When tetragonal Co₂FeMg in P4/mmm, No. 123 is calculated with EAM (force field) (remark: doubtful: it relaxed to a cell whose proportions differ from the given one's by over 8%), the incompressibility is 113 GPa.

When trigonal MgPbAs₂ in P3m1, No. 156 is calculated with PET-OMAD-S (machine-learned potential), the incompressibility is 39 GPa.

When Hf2RuTiO8 in C222 is calculated with MACE-MPA-0 (machine-learned potential), the incompressibility is 154 GPa.

When cubic LiPbBr₃ in Pm3̄m, No. 221 is calculated with SevenNet-l3i5 (machine-learned potential), the incompressibility is 17 GPa.

We ran SevenNet-l3i5 (machine-learned potential) on rock-salt zirconium mononitride in Fm3̄m, No. 225 and found that its incompressibility is 240 GPa. When it is measured, the bulk modulus is 248 GPa.

When tetragonal In₃PAs₂ in I4̄m2, No. 119 is calculated with r2SCAN+rVV10, the incompressibility is 63 GPa.

We ran LDA on fluorite hafnium dioxide and found that its incompressibility is 289 GPa. Experimentally, HfO2 (PbCl2 type, Pnma) has a bulk modulus of 340 GPa.

We ran GGA-PBEsol on delta-hafnium mononitride and found that its incompressibility is 292 GPa. Experimentally, HfN (Fm-3m) has a bulk modulus of 306 GPa (rock salt, from single-crystal elastic constants).

When fcc titanium is calculated with r²SCAN, the incompressibility is 112 GPa. Measurements on Ti (P63/mmc) find a bulk modulus of 106.4 GPa (300 K, isothermal).

We ran GGA-PBEsol on trigonal ordered Mg₀.₅Zn₀.₅Se in P3m1, No. 156 and found that its incompressibility is 56 GPa.

We ran PET-MAD-S 1.6 (machine-learned potential) on trigonal NaCaLaBr₆ in P312, No. 149 and found that its incompressibility is 24 GPa.

We ran PET-MAD-S 1.6 (machine-learned potential) on Y4GaSb in R-3m and found that its incompressibility is 54 GPa.